Relaxed structures from a DFT study of Ti substituting for Si at the coincidence interface of Si-terminated NiSi2(111) with O-terminated α-quartz SiO2(0001)

They can include metastable forms and reference structures, such as a clean host or a free molecule. Learned potentials proposed many of the starting structures, and made any amorphous part.

A periodic cell (Ni37O48Si93Ti), relaxed in r2SCAN with the first 33 atoms held:
179
Lattice="9.52 3.2978 0 -7.616 6.5957 0 -0.1953 -0.3357 27.5296" pbc="T T T"
Si -4.753 6.442 22.61
Si -0.022 7.899 22.603
Si -1.244 3.285 22.786
Si 3.394 4.51 22.949
O 3.27 1.289 23.214
O 0.032 6.485 23.381
O -1.68 4.636 23.582
O -0.311 2.35 23.738
O 7.643 2.522 23.679
O -5.038 5.407 23.823
O 2.839 5.8 23.769
O 3.867 3.497 24.172
Si -0.934 5.776 24.534
Si 3.783 1.877 24.675
Si 0.15 2.378 25.323
Si 2.154 5.787 25.291
Si 0.15 8.963 25.319
Si -5.512 5.615 25.396
Si 5.957 5.669 25.535
Ni -1.815 7.686 25.906
Ni 2.075 1.288 26.141
Ni 4.016 4.518 26.146
Ni 0.282 4.607 26.116
Ni 2.062 7.893 26.2
Ni -1.741 1.216 26.251
Ni -3.65 4.499 26.314
Si 5.871 3.309 26.742
Si 0.188 0.184 26.756
Si 2.116 3.443 26.841
Si -1.652 3.479 26.819
Si -3.659 6.703 26.821
Si 3.953 6.721 26.774
Si 0.157 6.785 26.802
Si -1.557 8.129 0.727
Si 4.185 4.817 0.848
Si 0.409 4.885 0.85
Si -1.523 1.578 0.929
Si 2.288 1.59 0.864
Si 2.278 8.18 0.899
Si -3.387 4.9 0.968
Ni 6.091 3.725 1.642
Ni 4.199 7.033 1.645
Ni 0.386 0.489 1.707
Ni -1.484 3.772 1.725
Ni 2.288 3.778 1.729
Ni -3.433 7.09 1.722
Ni 0.359 7.083 1.683
Si 4.185 2.674 2.437
Si 6.108 5.945 2.408
Si -5.338 5.955 2.415
Si -1.519 5.982 2.441
Si 2.271 5.981 2.417
Si 0.38 9.269 2.417
Si 0.399 2.672 2.46
Si 0.371 0.477 4.02
Si -1.519 3.776 4.026
Si 2.28 3.774 4.02
Si 6.075 3.765 3.966
Si -3.435 7.067 4.014
Si 0.374 7.079 3.99
Si 4.177 7.058 3.979
Ni 0.381 2.674 4.805
Ni 4.178 2.674 4.771
Ni -5.343 5.944 4.765
Ni -1.521 5.974 4.78
Ni 2.273 5.986 4.77
Ni 6.077 5.965 4.751
Ni 0.363 9.278 4.755
Si 2.284 1.533 5.545
Si -1.555 1.585 5.544
Si -3.434 4.861 5.546
Si 4.172 4.876 5.528
Si -1.536 8.172 5.534
Si 2.266 8.171 5.549
Si 0.398 4.887 5.567
Si 4.155 2.629 7.095
Si 0.373 2.661 7.126
Si 7.948 2.685 7.094
Si -1.494 5.984 7.111
Si -5.353 5.829 7.207
Si 2.357 6.026 7.191
Si 5.98 6.015 7.174
Ni 2.267 1.511 7.829
Ni -1.566 1.586 7.827
Ni 4.16 4.766 7.795
Ni -3.349 4.908 7.827
Ni -1.555 8.175 7.838
Ni 2.167 8.205 7.828
Ni 0.411 4.878 7.867
Si 0.343 0.45 8.61
Si 2.283 3.73 8.623
Si -1.516 3.769 8.579
Si 6.052 3.772 8.612
Si -3.427 7.052 8.635
Si 0.352 7.091 8.645
Ni 4.154 7.069 8.879
Si 4.068 5.08 10.131
Si -1.541 1.489 10.158
Si 2.302 1.55 10.169
Si -3.591 4.706 10.195
Si 0.38 4.914 10.215
Si -1.536 8.184 10.229
Si 2.418 8.018 10.278
Ni -1.538 3.709 10.806
Ni 0.417 0.443 10.855
Ni 2.255 3.796 10.896
Ni 5.994 3.798 10.855
Ni -3.417 6.962 10.906
Ni 0.386 7.158 10.908
Ni 4.181 7.045 11.485
Si 0.419 2.641 11.592
Si 4.126 2.558 11.574
Si 7.968 2.753 11.74
Si -1.442 5.943 11.651
Si -5.349 5.985 11.701
Si 6.174 5.909 11.759
Ti 1.818 5.818 12.369
Ni 4.145 4.714 12.489
Si -1.356 2.994 13.105
Si 4.083 6.654 13.661
Si 8.053 4.003 13.797
Si -0.906 5.182 13.809
Si 3.842 2.965 13.859
O 0.793 5.053 14.208
O 2.772 7.428 14.38
O -0.185 0.052 14.592
O 4.788 1.892 14.661
O 2.39 2.912 14.653
O 5.25 6.581 14.811
O 6.829 4.236 14.897
O -1.513 6.13 14.97
Si 1.443 4.005 15.379
Si 2.181 8.605 15.374
Si 6.063 5.452 15.673
Si -2.45 7.269 15.656
O 0.238 3.225 16.132
O 0.866 8.03 16.11
O -3.765 6.502 16.163
O 2.336 4.869 16.417
O -2.368 3.047 16.468
O -6.238 5.732 16.459
O 4.993 4.697 16.614
O -1.641 7.889 16.903
Si -0.972 3.264 17.242
Si -4.892 6.132 17.246
Si 3.604 4.69 17.44
Si -0.126 8.184 17.38
O -0.855 4.719 17.918
O 7.538 3.058 18.04
O -4.451 4.852 18.141
O 2.459 0.821 18.187
O 3.484 3.272 18.186
O -0.905 2.123 18.384
O 3.62 5.923 18.465
O 0.308 7.064 18.456
Si 3.008 2.03 19.111
Si -0.295 5.703 19.078
Si 7.931 4.162 19.157
Si 4.253 7.22 19.195
O 3.035 8.094 19.767
O 0.925 5.012 19.889
O 4.275 1.523 19.983
O 1.763 2.515 20.016
O 6.606 4.561 20.018
O -1.574 6.071 19.977
O -0.479 0.275 20.148
O -4.27 3.452 20.373
Si 1.13 3.732 20.872
Si -2.458 7.079 20.867
Si 2.288 9.014 20.856
Si 5.86 5.468 21.154
O -0.355 3.457 21.439
O -3.48 6.097 21.667
O -6.12 6.471 21.75
O 1.277 8.043 21.661
O -1.425 7.959 21.768
O 4.627 4.74 21.925
O 2.144 3.983 22.091
O -2.612 2.584 22.301

A periodic cell (Ni37O48Si93Ti), relaxed in r2SCAN with the first 33 atoms held:
179
Lattice="9.52 3.2978 0 -7.616 6.5957 0 -0.1953 -0.3357 27.5296" pbc="T T T"
Si -4.753 6.442 22.61
Si -0.022 7.899 22.603
Si -1.244 3.285 22.786
Si 3.394 4.51 22.949
O 3.27 1.289 23.214
O 0.032 6.485 23.381
O -1.68 4.636 23.582
O -0.311 2.35 23.738
O 7.643 2.522 23.679
O -5.038 5.407 23.823
O 2.839 5.8 23.769
O 3.867 3.497 24.172
Si -0.934 5.776 24.534
Si 3.783 1.877 24.675
Si 0.15 2.378 25.323
Si 2.154 5.787 25.291
Si 0.15 8.963 25.319
Si -5.512 5.615 25.396
Si 5.957 5.669 25.535
Ni -1.815 7.686 25.906
Ni 2.075 1.288 26.141
Ni 4.016 4.518 26.146
Ni 0.282 4.607 26.116
Ni 2.062 7.893 26.2
Ni -1.741 1.216 26.251
Ni -3.65 4.499 26.314
Si 5.871 3.309 26.742
Si 0.188 0.184 26.756
Si 2.116 3.443 26.841
Si -1.652 3.479 26.819
Si -3.659 6.703 26.821
Si 3.953 6.721 26.774
Si 0.157 6.785 26.802
Si -1.545 8.132 0.724
Si 4.198 4.818 0.845
Si 0.422 4.882 0.846
Si -1.508 1.576 0.924
Si 2.305 1.592 0.858
Si 2.293 8.179 0.896
Si -3.37 4.899 0.963
Ni 6.106 3.726 1.635
Ni 4.216 7.035 1.637
Ni 0.405 0.49 1.689
Ni -1.467 3.768 1.712
Ni 2.303 3.777 1.719
Ni -3.415 7.09 1.708
Ni 0.373 7.085 1.669
Si 0.417 2.67 2.445
Si 4.202 2.673 2.423
Si 6.125 5.946 2.395
Si -5.318 5.958 2.4
Si -1.501 5.979 2.42
Si 2.288 5.982 2.397
Si 0.401 9.272 2.396
Si 0.407 0.48 4
Si -1.49 3.769 4.008
Si 2.305 3.773 4.008
Si 6.103 3.767 3.955
Si -3.405 7.068 3.998
Si 0.399 7.08 3.974
Si 4.207 7.06 3.968
Ni -5.306 5.948 4.741
Ni -1.494 5.965 4.745
Ni 2.296 5.989 4.737
Ni 6.108 5.964 4.732
Ni 0.4 9.284 4.718
Ni 0.409 2.67 4.786
Ni 4.206 2.672 4.75
Si 2.313 1.534 5.531
Si -1.525 1.585 5.526
Si -3.403 4.86 5.528
Si 0.426 4.886 5.537
Si 4.199 4.88 5.491
Si -1.495 8.168 5.502
Si 2.304 8.176 5.516
Si 4.204 2.623 7.075
Si 0.409 2.659 7.11
Si -1.456 5.977 7.078
Si 0.387 9.289 7.057
Si -5.297 5.846 7.177
Si 2.393 6.029 7.153
Si 6.024 6.018 7.154
Ni 4.202 4.776 7.746
Ni 2.305 1.51 7.815
Ni -1.533 1.592 7.81
Ni -3.308 4.911 7.805
Ni 0.455 4.88 7.826
Ni -1.485 8.164 7.782
Ni 2.231 8.21 7.783
Si 0.367 0.458 8.588
Si 2.333 3.727 8.567
Si -1.474 3.783 8.561
Si 6.089 3.762 8.598
Si -3.374 7.058 8.637
Si 0.419 7.087 8.636
Ni 4.208 7.07 8.856
Si 4.163 5.074 10.063
Si -1.522 1.517 10.152
Si 2.329 1.529 10.167
Si -3.529 4.738 10.187
Si 0.408 4.896 10.178
Si 2.5 8.09 10.17
Ti -1.459 8.184 10.26
Ni 0.42 0.445 10.837
Ni -1.475 3.742 10.791
Ni 2.3 3.771 10.809
Ni 5.992 3.905 10.866
Ni -3.43 6.955 10.922
Ni 0.546 7.111 10.928
Ni 4.258 7.083 11.472
Si 0.437 2.639 11.559
Si 4.156 2.593 11.568
Si 2.224 5.901 11.71
Si -5.35 6.01 11.706
Si -1.388 5.966 11.663
Si -3.296 2.683 11.761
Si 7.954 2.805 11.758
Ni 4.03 4.79 12.495
Si -1.335 3.031 13.11
Si 4.051 6.69 13.705
Si 8.086 4.043 13.801
Si 3.714 3.097 13.906
Si -0.947 5.222 13.869
O 2.886 7.557 14.48
O -0.145 0.124 14.603
O 2.248 3.01 14.63
O 0.532 5.088 14.589
O 4.635 1.988 14.674
O -1.842 6.148 14.846
O 5.285 6.577 14.787
O 6.831 4.238 14.868
Si 2.159 8.671 15.417
Si 1.314 4.001 15.518
Si -2.626 7.319 15.628
Si 6.053 5.434 15.663
O 0.778 8.083 16.019
O -3.959 6.62 16.186
O 0.253 3.055 16.309
O -2.393 2.994 16.511
O 4.943 4.662 16.547
O 2.279 4.819 16.534
O -6.405 5.794 16.638
O -1.716 7.867 16.841
Si -1.014 3.195 17.325
Si -4.991 6.146 17.321
Si -0.199 8.173 17.305
Si 3.605 4.63 17.455
O -0.899 4.675 17.95
O 7.454 3.029 18.015
O -4.479 4.818 18.108
O 3.529 3.191 18.171
O 2.423 0.763 18.357
O 0.271 7.04 18.353
O -1.009 2.096 18.499
O 3.687 5.835 18.511
Si -0.329 5.716 19.052
Si 2.993 2.034 19.164
Si 7.895 4.063 19.18
Si 4.316 7.153 19.199
O 0.891 5.079 19.91
O -1.604 6.13 19.939
O 3.106 7.974 19.856
O 1.736 2.588 20.004
O -0.446 0.149 20.065
O 4.242 1.574 20.08
O 6.609 4.395 20.122
O -4.133 3.396 20.316
Si 1.11 3.79 20.875
Si -2.47 7.095 20.886
Si 2.321 8.952 20.857
Si 5.893 5.413 21.168
O -0.369 3.488 21.441
O -3.472 6.086 21.682
O -6.118 6.469 21.743
O 1.29 8.022 21.683
O -1.426 7.959 21.786
O 4.618 4.758 21.93
O 2.131 4.006 22.097
O -2.6 2.55 22.326

A periodic cell (Ni37O48Si93Ti), relaxed in r2SCAN with the first 33 atoms held:
179
Lattice="9.52 3.2978 0 -7.616 6.5957 0 -0.1953 -0.3357 27.5296" pbc="T T T"
Si -4.753 6.442 22.61
Si -0.022 7.899 22.603
Si -1.244 3.285 22.786
Si 3.394 4.51 22.949
O 3.27 1.289 23.214
O 0.032 6.485 23.381
O -1.68 4.636 23.582
O -0.311 2.35 23.738
O 7.643 2.522 23.679
O -5.038 5.407 23.823
O 2.839 5.8 23.769
O 3.867 3.497 24.172
Si -0.934 5.776 24.534
Si 3.783 1.877 24.675
Si 0.15 2.378 25.323
Si 2.154 5.787 25.291
Si 0.15 8.963 25.319
Si -5.512 5.615 25.396
Si 5.957 5.669 25.535
Ni -1.815 7.686 25.906
Ni 2.075 1.288 26.141
Ni 4.016 4.518 26.146
Ni 0.282 4.607 26.116
Ni 2.062 7.893 26.2
Ni -1.741 1.216 26.251
Ni -3.65 4.499 26.314
Si 5.871 3.309 26.742
Si 0.188 0.184 26.756
Si 2.116 3.443 26.841
Si -1.652 3.479 26.819
Si -3.659 6.703 26.821
Si 3.953 6.721 26.774
Si 0.157 6.785 26.802
Si -1.548 8.128 0.725
Si 4.195 4.814 0.846
Si 0.424 4.881 0.848
Si -1.508 1.576 0.927
Si 2.296 1.585 0.859
Si 2.288 8.178 0.896
Si -3.372 4.896 0.965
Ni 6.104 3.724 1.638
Ni 4.213 7.032 1.639
Ni 0.396 0.484 1.705
Ni -1.467 3.772 1.722
Ni 2.303 3.768 1.732
Ni -3.42 7.086 1.713
Ni 0.369 7.082 1.678
Si 4.205 2.667 2.435
Si 6.124 5.944 2.397
Si -5.324 5.954 2.408
Si -1.507 5.982 2.436
Si 2.284 5.977 2.402
Si 0.392 9.267 2.414
Si 0.413 2.665 2.46
Si 0.389 0.47 4.014
Si -1.488 3.771 4.019
Si 2.308 3.757 4.022
Si 6.097 3.758 3.959
Si -3.413 7.058 4.003
Si 0.394 7.074 3.982
Si 4.202 7.051 3.966
Ni 2.295 5.975 4.745
Ni 6.109 5.96 4.734
Ni 0.406 2.66 4.808
Ni 4.215 2.654 4.775
Ni -5.322 5.937 4.754
Ni -1.501 5.971 4.775
Ni 0.378 9.273 4.752
Si 2.313 1.522 5.545
Si -1.532 1.578 5.543
Si -3.413 4.856 5.525
Si 0.42 4.88 5.547
Si 4.2 4.869 5.486
Si 2.288 8.162 5.522
Si -1.502 8.158 5.554
Si 0.414 2.644 7.126
Si 4.216 2.598 7.1
Si -1.455 5.977 7.106
Si 6.029 6.014 7.149
Si 0.372 9.278 7.088
Si -5.314 5.829 7.18
Si 2.4 6.012 7.162
Ni 4.215 4.756 7.739
Ni 2.323 1.498 7.833
Ni -1.527 1.58 7.836
Ni -3.311 4.908 7.796
Ni 0.449 4.866 7.836
Ni 2.208 8.194 7.788
Ni -1.486 8.148 7.883
Si 0.401 0.444 8.582
Si 2.335 3.712 8.553
Si -1.493 3.776 8.582
Si 6.095 3.76 8.595
Si -3.384 7.03 8.67
Si 0.431 7.072 8.658
Ni 4.203 7.067 8.839
Si 4.171 5.085 10.046
Si -1.54 1.523 10.168
Si 2.352 1.476 10.223
Si -3.591 4.789 10.15
Si 0.387 4.882 10.158
Si 2.49 8.154 10.193
Si -1.492 8.194 10.265
Ni 0.377 0.49 10.799
Ni -1.535 3.74 10.827
Ni 2.32 3.825 10.774
Ni 5.979 3.806 10.848
Ni -3.316 6.964 10.938
Ni 0.452 7.133 10.931
Ni 4.244 7.143 11.401
Si 0.504 2.661 11.54
Si 4.103 2.546 11.609
Si -1.369 5.972 11.626
Si 2.24 5.961 11.642
Si 7.989 2.776 11.711
Si 6.149 5.833 11.738
Ni 4.005 4.772 12.504
Ti -3.251 4.724 12.857
Si -1.244 3.021 13.036
Si 3.963 6.732 13.622
Si 8.047 4.056 13.745
Si -0.826 5.272 13.827
Si 3.716 3.073 13.896
O 2.854 7.556 14.524
O -0.198 0.134 14.576
O -4.146 3.478 14.612
O 4.641 2.01 14.744
O 2.26 3.046 14.661
O -2.006 6.07 14.672
O 6.799 4.336 14.816
O 0.504 5.139 14.751
Si 2.117 8.699 15.412
Si 1.321 3.989 15.584
Si 6.053 5.578 15.563
Si -2.666 7.267 15.591
O 0.735 8.109 16.009
O -4.013 6.558 16.101
O 0.259 3.01 16.328
O -2.386 3.117 16.423
O 4.888 4.886 16.438
O 2.248 4.808 16.623
O -6.463 5.844 16.646
O -1.706 7.673 16.812
Si -1.03 3.182 17.308
Si -5.026 6.168 17.295
Si -0.225 8.112 17.304
Si 3.636 4.684 17.45
O 7.335 2.95 18.047
O -0.868 4.625 17.999
O 3.675 3.221 18.134
O -4.51 4.849 18.094
O 2.476 0.834 18.281
O 0.304 6.995 18.335
O -1.115 2.026 18.414
O 3.702 5.849 18.544
Si 3.048 2.088 19.118
Si -0.321 5.705 19.073
Si 7.832 4.015 19.167
Si 4.323 7.181 19.21
O 1.77 2.666 19.917
O -1.617 6.151 19.911
O 3.114 7.998 19.866
O -0.465 0.142 20.028
O 0.888 5.122 19.976
O 4.245 1.593 20.078
O 6.578 4.384 20.129
O -4.107 3.424 20.308
Si 1.122 3.792 20.878
Si -2.474 7.105 20.88
Si 2.312 8.972 20.857
Si 5.886 5.428 21.167
O -0.357 3.454 21.434
O -3.48 6.092 21.665
O -6.127 6.491 21.743
O 1.284 8.036 21.676
O -1.425 7.956 21.781
O 4.603 4.786 21.919
O 2.14 3.968 22.105
O -2.599 2.554 22.32

A periodic cell (Ni37O48Si93Ti), relaxed in r2SCAN with the first 33 atoms held:
179
Lattice="9.52 3.2978 0 -7.616 6.5957 0 -0.1953 -0.3357 27.5296" pbc="T T T"
Si -4.753 6.442 22.61
Si -0.022 7.899 22.603
Si -1.244 3.285 22.786
Si 3.394 4.51 22.949
O 3.27 1.289 23.214
O 0.032 6.485 23.381
O -1.68 4.636 23.582
O -0.311 2.35 23.738
O 7.643 2.522 23.679
O -5.038 5.407 23.823
O 2.839 5.8 23.769
O 3.867 3.497 24.172
Si -0.934 5.776 24.534
Si 3.783 1.877 24.675
Si 0.15 2.378 25.323
Si 2.154 5.787 25.291
Si 0.15 8.963 25.319
Si -5.512 5.615 25.396
Si 5.957 5.669 25.535
Ni -1.815 7.686 25.906
Ni 2.075 1.288 26.141
Ni 4.016 4.518 26.146
Ni 0.282 4.607 26.116
Ni 2.062 7.893 26.2
Ni -1.741 1.216 26.251
Ni -3.65 4.499 26.314
Si 5.871 3.309 26.742
Si 0.188 0.184 26.756
Si 2.116 3.443 26.841
Si -1.652 3.479 26.819
Si -3.659 6.703 26.821
Si 3.953 6.721 26.774
Si 0.157 6.785 26.802
Si -1.552 8.148 0.724
Si 4.19 4.835 0.846
Si 0.418 4.903 0.849
Si -1.517 1.602 0.928
Si 2.293 1.608 0.861
Si 2.283 8.202 0.898
Si -3.379 4.923 0.965
Ni 6.096 3.75 1.637
Ni 4.206 7.058 1.637
Ni 0.39 0.512 1.702
Ni -1.475 3.799 1.723
Ni 2.298 3.795 1.727
Ni -3.424 7.114 1.712
Ni 0.365 7.107 1.675
Si 4.197 2.695 2.438
Si -5.329 5.983 2.405
Si -1.511 6.01 2.435
Si 2.278 6.005 2.402
Si 6.115 5.973 2.398
Si 0.384 9.295 2.409
Si 0.408 2.696 2.456
Si 0.38 0.516 4.014
Si -1.499 3.82 4.021
Si 2.299 3.802 4.016
Si 6.086 3.807 3.957
Si -3.42 7.103 4.003
Si 0.386 7.12 3.979
Si 4.191 7.098 3.967
Ni 7.983 2.726 4.744
Ni -5.329 5.986 4.749
Ni 2.285 6.021 4.744
Ni 6.095 6.013 4.736
Ni 0.397 2.711 4.8
Ni 4.204 2.7 4.775
Ni -1.503 6.021 4.773
Si -1.544 1.631 5.534
Si 2.3 1.572 5.545
Si -3.417 4.912 5.531
Si 4.19 4.917 5.49
Si 2.277 8.212 5.514
Si 0.413 4.93 5.554
Si -1.512 8.21 5.555
Si 0.391 2.717 7.119
Si 4.191 2.667 7.096
Si 7.959 2.752 7.08
Si -1.467 6.052 7.106
Si -5.328 5.897 7.182
Si 2.371 6.084 7.157
Si 5.997 6.09 7.155
Ni 4.18 4.819 7.738
Ni 2.289 1.572 7.833
Ni -1.558 1.652 7.821
Ni -3.318 4.992 7.808
Ni 2.182 8.274 7.775
Ni 0.426 4.934 7.851
Ni -1.51 8.224 7.888
Si 0.359 0.52 8.581
Si -1.505 3.838 8.572
Si 2.306 3.793 8.588
Si 6.067 3.833 8.601
Si -3.406 7.122 8.658
Si 0.399 7.137 8.656
Ni 4.183 7.138 8.781
Si 4.153 5.158 10.012
Si -1.522 1.585 10.149
Si 2.448 8.179 10.137
Si 2.353 1.639 10.191
Si -3.533 4.856 10.171
Si 0.358 4.97 10.21
Si -1.522 8.283 10.299
Ni 0.431 0.523 10.828
Ni -1.528 3.801 10.809
Ni 2.279 3.876 10.839
Ni 6.002 3.918 10.852
Ni -3.388 7.092 10.933
Ni 0.437 7.206 10.923
Ni 4.221 7.236 11.383
Si 0.421 2.705 11.58
Si -3.366 2.746 11.723
Si 4.131 2.695 11.738
Si 7.979 2.834 11.688
Si -1.443 6.037 11.722
Si 2.197 6.03 11.682
Si -5.324 6.13 11.718
Ni 4.106 4.961 12.33
Si -1.382 2.999 13.093
Si 3.977 6.788 13.637
Si 7.873 4.022 13.748
Si -0.916 5.129 13.891
Ti 4.225 3.225 14.222
O 2.783 7.65 14.401
O 0.631 5.007 14.461
O 5.075 1.649 14.593
O 9.053 3.421 14.709
O 6.431 4.225 14.665
O 2.515 3.139 14.837
O 5.199 6.746 14.778
O -1.75 5.763 15.122
Si 2.038 8.678 15.418
Si 1.327 4.001 15.535
Si 5.888 5.512 15.576
Si -2.508 7.068 15.691
O -3.98 6.571 16.106
O 0.748 7.973 16.094
O 0.184 3.037 16.199
O 4.675 4.683 16.315
O -2.458 2.843 16.468
O -6.457 5.84 16.572
O 2.062 4.864 16.709
O -1.731 7.657 16.986
Si -5.028 6.153 17.247
Si -1.054 3.121 17.258
Si -0.215 8.051 17.392
Si 3.483 4.653 17.46
O -0.954 4.577 17.95
O 7.397 2.924 18.07
O -4.518 4.84 18.066
O 3.532 3.216 18.179
O 2.419 0.794 18.26
O -1.009 1.993 18.401
O 0.299 6.935 18.43
O 3.749 5.845 18.483
Si 3.031 1.999 19.133
Si -0.328 5.59 19.061
Si 7.87 4.019 19.171
Si 4.317 7.182 19.186
O 3.089 7.981 19.833
O 0.923 4.934 19.854
O 4.31 1.487 19.975
O -1.568 6.005 19.998
O -0.47 0.143 20.081
O 1.806 2.487 20.058
O 6.596 4.428 20.095
O -4.135 3.431 20.308
Si 1.137 3.7 20.884
Si -2.44 7.041 20.867
Si 2.315 8.947 20.86
Si 5.884 5.437 21.157
O -0.354 3.434 21.439
O -3.475 6.085 21.679
O -6.115 6.46 21.736
O 1.299 8.011 21.691
O -1.411 7.942 21.753
O 4.607 4.776 21.914
O 2.133 3.985 22.108
O -2.607 2.565 22.315

A slab (Ni37O48Si93Ti), relaxed in r2SCAN with the first 33 atoms held:
179
Lattice="9.52 3.2978 0 -7.616 6.5957 0 0 0 39.83" pbc="T T F"
Si -4.753 6.442 14.971
Si -0.022 7.899 14.964
Si -1.244 3.285 15.147
Si 3.394 4.51 15.31
O 3.27 1.289 15.575
O 0.032 6.485 15.743
O -1.68 4.636 15.944
O 0.027 9.118 16.041
O -0.311 2.35 16.1
O 2.839 5.8 16.13
O -5.038 5.407 16.185
O 3.867 3.497 16.533
Si -0.934 5.776 16.896
Si 3.783 1.877 17.036
Si 0.15 2.378 17.685
Si 2.154 5.787 17.652
Si 0.15 8.963 17.681
Si -5.512 5.615 17.757
Si 5.957 5.669 17.897
Ni -1.815 7.686 18.267
Ni 2.075 1.288 18.502
Ni 4.016 4.518 18.508
Ni 0.282 4.607 18.478
Ni 7.779 4.514 18.612
Ni 2.062 7.893 18.561
Ni -3.65 4.499 18.675
Si 0.188 0.184 19.118
Si 5.871 3.309 19.104
Si 3.953 6.721 19.136
Si 2.116 3.443 19.202
Si -1.652 3.479 19.181
Si -3.659 6.703 19.183
Si 0.157 6.785 19.164
O 6.496 5.018 6.495
O -1.657 6.466 6.518
O 3.002 8.06 6.522
O 1.876 3.208 6.592
O 7.264 3.977 7.463
O 2.551 2.159 7.617
O 3.387 6.954 7.631
O -1.051 5.498 7.658
Si 6.279 5.105 8.095
Si -2.123 6.657 8.056
Si 2.555 8.286 8.06
Si 1.559 3.321 8.174
O -3.595 6.277 8.531
O 1.028 8.225 8.505
O 0.14 2.89 8.771
O 4.913 4.623 8.768
O -2.546 2.99 8.954
O -6.209 6.036 9.013
O -1.57 7.863 8.973
O 2.233 4.482 9.076
Si -0.124 8.194 9.628
Si -1.13 3.172 9.729
Si -4.75 6.307 9.652
Si 3.674 4.713 9.792
O -0.964 4.662 10.329
O 2.785 1.161 10.357
O 7.364 3.018 10.395
O 3.718 6.166 10.493
O -4.417 5.138 10.732
O 0.253 7.019 10.677
O -1.153 2.111 10.949
O 3.824 3.554 10.916
Si -0.329 5.698 11.4
Si 3.157 2.211 11.524
Si 4.389 7.216 11.522
Si 7.904 3.996 11.571
O 0.897 5.055 12.246
O 1.781 2.584 12.302
O 9.204 3.344 12.254
O -1.569 6.125 12.333
O 3.188 7.815 12.398
O 4.253 1.545 12.49
O 5.467 6.493 12.484
O 6.719 4.21 12.665
Si 1.13 3.763 13.206
Si 2.361 8.914 13.215
Si -2.459 7.066 13.275
Si 5.926 5.339 13.521
O -0.34 3.456 13.808
O 1.261 8.059 14.027
O -3.474 6.052 14.055
O -6.125 6.486 14.112
O -1.446 7.94 14.193
O 4.628 4.77 14.309
O 2.152 3.993 14.433
O -2.619 2.598 14.68
Si -1.746 7.789 20.619
Si 0.228 4.539 20.741
Si 4.001 4.476 20.738
Si 2.101 1.247 20.753
Si 7.814 4.534 20.818
Si 2.093 7.836 20.788
Si -3.567 4.55 20.857
Ni 5.903 3.388 21.529
Ni 4.016 6.694 21.525
Ni 0.198 0.144 21.589
Ni -1.665 3.431 21.604
Ni 2.108 3.434 21.62
Ni -3.621 6.739 21.595
Ni 0.174 6.745 21.56
Si 0.215 2.328 22.335
Si 4.004 2.322 22.311
Si -5.522 5.613 22.293
Si -1.701 5.642 22.309
Si 2.086 5.641 22.287
Si 5.925 5.609 22.281
Si 0.193 8.93 22.294
Si 5.89 3.426 23.849
Si 0.187 0.137 23.902
Si -1.685 3.433 23.9
Si 2.112 3.424 23.91
Si -3.614 6.706 23.885
Si 0.195 6.744 23.867
Si 4.002 6.716 23.854
Ni 4.013 2.293 24.646
Ni -5.525 5.597 24.638
Ni -1.692 5.632 24.636
Ni 5.906 5.634 24.616
Ni 2.096 5.65 24.633
Ni 0.17 8.946 24.628
Ni 0.209 2.331 24.679
Si 4 4.521 25.345
Si 2.101 1.183 25.43
Si -3.602 4.532 25.402
Si 0.223 4.545 25.433
Si 7.789 4.552 25.42
Si -1.698 7.814 25.436
Si 2.076 7.837 25.415
Si 4.001 2.232 26.973
Si 0.201 2.331 27.002
Si -1.636 5.644 26.967
Si 5.802 5.693 27.035
Si 0.153 8.969 26.965
Si -5.525 5.485 27.058
Si 2.204 5.7 27.051
Ni 3.999 4.375 27.58
Ni 2.079 1.162 27.721
Ni 0.248 4.548 27.727
Ni -3.485 4.606 27.671
Ni 7.785 4.578 27.707
Ni 1.968 7.902 27.689
Ni -1.68 7.8 27.763
Si 0.157 0.137 28.521
Si 2.11 3.392 28.471
Si 5.892 3.424 28.464
Si -1.676 3.462 28.515
Si -3.608 6.729 28.545
Ni 3.995 6.708 28.524
Si 0.222 6.718 28.596
Si 3.95 4.694 29.83
Si -3.772 4.459 29.949
Si 7.809 4.505 30.042
Si 2.237 7.757 30.018
Si 2.097 1.228 30.074
Si 0.182 4.55 30.106
Si -1.675 7.787 30.143
Ni 5.856 3.417 30.698
Ni 2.084 3.477 30.706
Ni 0.196 0.143 30.805
Ni -1.748 3.437 30.781
Ni -3.625 6.669 30.824
Ni 0.297 6.738 30.908
Ni 4.019 6.689 31.011
Si 5.952 5.551 31.576
Si -1.601 5.69 31.631
Si 0.18 8.964 31.628
Si 3.861 2.184 31.651
Si -5.617 5.676 31.687
Si 0.175 2.289 31.758
Ni 4.066 4.348 32.115
Si 1.963 5.565 32.171
Ti -3.555 4.587 32.659
Si 2.03 3.317 33.134
Si 6.382 3.724 33.132
Si -1.86 2.696 33.186
Si 3.93 6.48 33.286
